Simulation summary

* PbSr3O4 [Pm-3m], on the lattice of Sr3CaO4: r2SCAN calculated band gap Eg 1.74 eV